Simulation summary

| Formula | Symmetry | Case | Functional | Remark | Result |
|---|---|---|---|---|---|
| SnCaSr | Pnma | conduction electrons | HSE06+SOC | - | Seebeck coefficient S at T = 900 K and doping concentration 1e+18 cm⁻³ -326 μV K⁻¹; Seebeck coefficient S at T = 900 K and doping concentration 1e+19 cm⁻³ -390 μV K⁻¹; Seebeck coefficient S at T = 900 K and doping concentration 1e+20 cm⁻³ -230 μV K⁻¹; Seebeck coefficient S at T = 900 K and doping concentration 1e+21 cm⁻³ -107 μV K⁻¹ |
| chalcopyrite SnBeAs₂ | - | conduction electrons | HSE06+SOC | - | Seebeck coefficient S at T = 900 K and doping concentration 1e+18 cm⁻³ -643 μV K⁻¹; Seebeck coefficient S at T = 900 K and doping concentration 1e+19 cm⁻³ -448 μV K⁻¹; Seebeck coefficient S at T = 900 K and doping concentration 1e+20 cm⁻³ -265 μV K⁻¹; Seebeck coefficient S at T = 900 K and doping concentration 1e+21 cm⁻³ -137 μV K⁻¹ |
| Bi₃AsTe₃ | P2₁/m | conduction electrons | HSE06+SOC | - | Seebeck coefficient S at T = 900 K and doping concentration 1e+18 cm⁻³ -114 μV K⁻¹; Seebeck coefficient S at T = 900 K and doping concentration 1e+19 cm⁻³ -116 μV K⁻¹; Seebeck coefficient S at T = 900 K and doping concentration 1e+20 cm⁻³ -130 μV K⁻¹; Seebeck coefficient S at T = 900 K and doping concentration 1e+21 cm⁻³ -94 μV K⁻¹ |
| InPt₅As | P4/mmm | p-type carriers | HSE06+SOC | - | Seebeck coefficient S at T = 900 K and doping concentration 1e+18 cm⁻³ -5 μV K⁻¹; Seebeck coefficient S at T = 900 K and doping concentration 1e+19 cm⁻³ -5 μV K⁻¹; Seebeck coefficient S at T = 900 K and doping concentration 1e+20 cm⁻³ -4 μV K⁻¹; Seebeck coefficient S at T = 900 K and doping concentration 1e+21 cm⁻³ 6 μV K⁻¹ |
| BaNaBO₃ | C2/m | conduction electrons | HSE06+SOC | - | Seebeck coefficient S at T = 900 K and doping concentration 1e+18 cm⁻³ -568 μV K⁻¹; Seebeck coefficient S at T = 900 K and doping concentration 1e+19 cm⁻³ -371 μV K⁻¹; Seebeck coefficient S at T = 900 K and doping concentration 1e+20 cm⁻³ -184 μV K⁻¹; Seebeck coefficient S at T = 900 K and doping concentration 1e+21 cm⁻³ -53 μV K⁻¹ |
| V₂Sr₄O₉ | P3̄c1 | conduction electrons | HSE06+SOC | The electrons are so heavy that they may hop rather than move in bands, which the calculation assumes | Seebeck coefficient S at T = 900 K and doping concentration 1e+18 cm⁻³ -857 μV K⁻¹; Seebeck coefficient S at T = 900 K and doping concentration 1e+19 cm⁻³ -658 μV K⁻¹; Seebeck coefficient S at T = 900 K and doping concentration 1e+20 cm⁻³ -460 μV K⁻¹; Seebeck coefficient S at T = 900 K and doping concentration 1e+21 cm⁻³ -262 μV K⁻¹ |
| gold(I) fluoride (AuF) | P2₁/m | conduction electrons | HSE06+SOC | - | Seebeck coefficient S at T = 900 K and doping concentration 1e+18 cm⁻³ 107 μV K⁻¹; Seebeck coefficient S at T = 900 K and doping concentration 1e+19 cm⁻³ 89 μV K⁻¹; Seebeck coefficient S at T = 900 K and doping concentration 1e+20 cm⁻³ -123 μV K⁻¹; Seebeck coefficient S at T = 900 K and doping concentration 1e+21 cm⁻³ -184 μV K⁻¹ |
| BaZr(AsO4)2 | C2/m | electrons | r2SCAN+SOC | - | Seebeck coefficient S at T = 900 K and doping concentration 1e+18 cm⁻³ -668 μV K⁻¹; Seebeck coefficient S at T = 900 K and doping concentration 1e+19 cm⁻³ -470 μV K⁻¹; Seebeck coefficient S at T = 900 K and doping concentration 1e+20 cm⁻³ -272 μV K⁻¹; Seebeck coefficient S at T = 900 K and doping concentration 1e+21 cm⁻³ -88 μV K⁻¹ |
| SnSb₂Te₄ | R3̄m | conduction electrons | HSE06+SOC | - | Seebeck coefficient S at T = 900 K and doping concentration 1e+18 cm⁻³ 70 μV K⁻¹; Seebeck coefficient S at T = 900 K and doping concentration 1e+19 cm⁻³ -52 μV K⁻¹; Seebeck coefficient S at T = 900 K and doping concentration 1e+20 cm⁻³ -183 μV K⁻¹; Seebeck coefficient S at T = 900 K and doping concentration 1e+21 cm⁻³ -132 μV K⁻¹ |
| Al₂GeTe₄ | I4̄ | p-type carriers | r2SCAN+SOC | The undoped crystal's own electrons and holes change the coefficient by 10 μV/K or more up to 10¹⁸ per cm³ at 600 K and up to 10¹⁹ at 900 K, and the second set's often at heavier doping and lower temperature too. Those values hang on the gap, and on giving electrons and holes the same relaxation time. r2SCAN usually makes a gap too narrow. HSE06 gives these bands a gap of 0.88 eV | Seebeck coefficient S at T = 900 K and doping concentration 1e+18 cm⁻³ 109 μV K⁻¹; Seebeck coefficient S at T = 900 K and doping concentration 1e+19 cm⁻³ 369 μV K⁻¹; Seebeck coefficient S at T = 900 K and doping concentration 1e+20 cm⁻³ 293 μV K⁻¹; Seebeck coefficient S at T = 900 K and doping concentration 1e+21 cm⁻³ 103 μV K⁻¹ |
| In₄CuSbS₈ | R3m | p-type carriers | r2SCAN+SOC | The undoped crystal's own electrons and holes change the coefficient by 10 μV/K or more up to 10²⁰ per cm³ at 300 K, up to 10²⁰ at 600 K and up to 10²¹ at 900 K, and the second set's often at heavier doping and lower temperature too. Those values, of which some even have their sign reversed, hang on the gap, and on giving electrons and holes the same relaxation time. r2SCAN usually makes a gap too narrow. HSE06 gives these bands a gap of 0.36 eV | Seebeck coefficient S at T = 900 K and doping concentration 1e+18 cm⁻³ -48 μV K⁻¹; Seebeck coefficient S at T = 900 K and doping concentration 1e+19 cm⁻³ -42 μV K⁻¹; Seebeck coefficient S at T = 900 K and doping concentration 1e+20 cm⁻³ 29 μV K⁻¹; Seebeck coefficient S at T = 900 K and doping concentration 1e+21 cm⁻³ 108 μV K⁻¹ |
| ordered CuBSe₀.₅S₁.₅ | C2 | p-type carriers | r2SCAN+SOC | - | Seebeck coefficient S at T = 900 K and doping concentration 1e+18 cm⁻³ 737 μV K⁻¹; Seebeck coefficient S at T = 900 K and doping concentration 1e+19 cm⁻³ 539 μV K⁻¹; Seebeck coefficient S at T = 900 K and doping concentration 1e+20 cm⁻³ 346 μV K⁻¹; Seebeck coefficient S at T = 900 K and doping concentration 1e+21 cm⁻³ 176 μV K⁻¹ |
| NH₄LiBeF₄ | Pna2₁ | p-type carriers | HSE06+SOC | The holes are so heavy that they may hop rather than move in bands, which the calculation assumes | Seebeck coefficient S at T = 900 K and doping concentration 1e+18 cm⁻³ 866 μV K⁻¹; Seebeck coefficient S at T = 900 K and doping concentration 1e+19 cm⁻³ 668 μV K⁻¹; Seebeck coefficient S at T = 900 K and doping concentration 1e+20 cm⁻³ 470 μV K⁻¹; Seebeck coefficient S at T = 900 K and doping concentration 1e+21 cm⁻³ 270 μV K⁻¹ |
| copper tungsten selenide (Cu₂WSe₄) | P4̄2m | conduction electrons | r2SCAN+SOC | The undoped crystal's own electrons and holes change the coefficient by 10 μV/K or more up to 10¹⁸ per cm³ at 900 K, and the second set's often at heavier doping and lower temperature too. Those values hang on the gap, and on giving electrons and holes the same relaxation time. r2SCAN usually makes a gap too narrow. HSE06 gives these bands a gap of 1.59 eV | Seebeck coefficient S at T = 900 K and doping concentration 1e+18 cm⁻³ -489 μV K⁻¹; Seebeck coefficient S at T = 900 K and doping concentration 1e+19 cm⁻³ -500 μV K⁻¹; Seebeck coefficient S at T = 900 K and doping concentration 1e+20 cm⁻³ -307 μV K⁻¹; Seebeck coefficient S at T = 900 K and doping concentration 1e+21 cm⁻³ -128 μV K⁻¹ |
| As2S5 | Fdd2 | holes | HSE06+SOC | - | Seebeck coefficient S at T = 900 K and doping concentration 1e+18 cm⁻³ 752 μV K⁻¹; Seebeck coefficient S at T = 900 K and doping concentration 1e+19 cm⁻³ 554 μV K⁻¹; Seebeck coefficient S at T = 900 K and doping concentration 1e+20 cm⁻³ 356 μV K⁻¹; Seebeck coefficient S at T = 900 K and doping concentration 1e+21 cm⁻³ 162 μV K⁻¹ |
| GaF2 | C2/c | electrons | HSE06+SOC | - | Seebeck coefficient S at T = 900 K and doping concentration 1e+18 cm⁻³ -562 μV K⁻¹; Seebeck coefficient S at T = 900 K and doping concentration 1e+19 cm⁻³ -365 μV K⁻¹; Seebeck coefficient S at T = 900 K and doping concentration 1e+20 cm⁻³ -179 μV K⁻¹ |
| InScSr₂S₅ | Cmc2₁ | p-type carriers | HSE06+SOC | - | Seebeck coefficient S at T = 900 K and doping concentration 1e+18 cm⁻³ 700 μV K⁻¹; Seebeck coefficient S at T = 900 K and doping concentration 1e+19 cm⁻³ 503 μV K⁻¹; Seebeck coefficient S at T = 900 K and doping concentration 1e+20 cm⁻³ 310 μV K⁻¹; Seebeck coefficient S at T = 900 K and doping concentration 1e+21 cm⁻³ 147 μV K⁻¹ |
| strontium magnesium pyrophosphate (SrMgP₂O₇) | P2₁/c | p-type carriers | r2SCAN+SOC | The holes are so heavy that they may hop rather than move in bands, which the calculation assumes | Seebeck coefficient S at T = 900 K and doping concentration 1e+18 cm⁻³ 840 μV K⁻¹; Seebeck coefficient S at T = 900 K and doping concentration 1e+19 cm⁻³ 641 μV K⁻¹; Seebeck coefficient S at T = 900 K and doping concentration 1e+20 cm⁻³ 443 μV K⁻¹; Seebeck coefficient S at T = 900 K and doping concentration 1e+21 cm⁻³ 243 μV K⁻¹ |
| BiAuSeS | R3m | holes | HSE06+SOC | - | Seebeck coefficient S at T = 900 K and doping concentration 1e+18 cm⁻³ 22 μV K⁻¹; Seebeck coefficient S at T = 900 K and doping concentration 1e+19 cm⁻³ 504 μV K⁻¹; Seebeck coefficient S at T = 900 K and doping concentration 1e+20 cm⁻³ 381 μV K⁻¹; Seebeck coefficient S at T = 900 K and doping concentration 1e+21 cm⁻³ 188 μV K⁻¹ |
| Ba3Sc2O5F2 | I4/mmm | electrons | r2SCAN+SOC | - | Seebeck coefficient S at T = 900 K and doping concentration 1e+18 cm⁻³ -745 μV K⁻¹; Seebeck coefficient S at T = 900 K and doping concentration 1e+19 cm⁻³ -547 μV K⁻¹; Seebeck coefficient S at T = 900 K and doping concentration 1e+20 cm⁻³ -353 μV K⁻¹; Seebeck coefficient S at T = 900 K and doping concentration 1e+21 cm⁻³ -181 μV K⁻¹ |
| HgTl₂SiSe₄ | I4̄2m | conduction electrons | r2SCAN+SOC | The undoped crystal's own electrons and holes change the coefficient by 10 μV/K or more up to 10¹⁸ per cm³ at 900 K, and the second set's often at heavier doping and lower temperature too. Those values hang on the gap, and on giving electrons and holes the same relaxation time. r2SCAN usually makes a gap too narrow. HSE06 gives these bands a gap of 1.10 eV | Seebeck coefficient S at T = 900 K and doping concentration 1e+18 cm⁻³ -525 μV K⁻¹; Seebeck coefficient S at T = 900 K and doping concentration 1e+19 cm⁻³ -400 μV K⁻¹; Seebeck coefficient S at T = 900 K and doping concentration 1e+20 cm⁻³ -213 μV K⁻¹; Seebeck coefficient S at T = 900 K and doping concentration 1e+21 cm⁻³ -66 μV K⁻¹ |
| CaBi2HfO6 | R3 | electrons | HSE06+SOC | - | Seebeck coefficient S at T = 900 K and doping concentration 1e+18 cm⁻³ -705 μV K⁻¹; Seebeck coefficient S at T = 900 K and doping concentration 1e+19 cm⁻³ -506 μV K⁻¹; Seebeck coefficient S at T = 900 K and doping concentration 1e+20 cm⁻³ -310 μV K⁻¹; Seebeck coefficient S at T = 900 K and doping concentration 1e+21 cm⁻³ -126 μV K⁻¹ |
| C12H24CaCl2N6O7 | C2 | holes | r2SCAN+SOC | - | Seebeck coefficient S at T = 900 K and doping concentration 1e+18 cm⁻³ 762 μV K⁻¹; Seebeck coefficient S at T = 900 K and doping concentration 1e+19 cm⁻³ 564 μV K⁻¹; Seebeck coefficient S at T = 900 K and doping concentration 1e+20 cm⁻³ 364 μV K⁻¹; Seebeck coefficient S at T = 900 K and doping concentration 1e+21 cm⁻³ 156 μV K⁻¹ |
| tin(II) chloride phosphate (Sn₂(PO₄)Cl) | Ama2 | p-type carriers | HSE06+SOC | - | Seebeck coefficient S at T = 900 K and doping concentration 1e+18 cm⁻³ 676 μV K⁻¹; Seebeck coefficient S at T = 900 K and doping concentration 1e+19 cm⁻³ 478 μV K⁻¹; Seebeck coefficient S at T = 900 K and doping concentration 1e+20 cm⁻³ 289 μV K⁻¹; Seebeck coefficient S at T = 900 K and doping concentration 1e+21 cm⁻³ 126 μV K⁻¹ |